DFT results

Formula & Case & Method & Remark & Result \\
\hline
Ga2O3 (amorphous) & reaction Ga-O + H2O → Ga-OH + H-O of one molecule with one Ga-O bond, at one 1.93 Å bond picked for a low transition state, with the attacked Ga bonded to 4 O, and the leaving O to 3 Ga at angles of 93° and 137° to the bond, before the molecule comes & r2SCAN+rVV10 & a learned potential made the glass & QTAIM charge of the attacked Ga center 1.94 e; leaving O Bader charge -1.30 e \\
amorphous InGaZnO4 & reaction Ga-O + H2 → Ga-H + H-O of one molecule with one Ga-O bond, at one 2.13 Å bond picked for a low transition state, with the attacked Ga bonded to 5 O, and the leaving O to 2 Zn, 1 In and 1 Ga at angles of 93°, 121° and 129° to the bond, with the molecule beside it, before it reacts & r2SCAN+rVV10 & a learned potential made the glass & QTAIM charge of the attacked Ga center 1.92 e; leaving O Bader charge -1.25 e; Bader charge of the molecule's attacking hydrogen 0.02 e; net Bader charge on the transferring H -0.04 e \\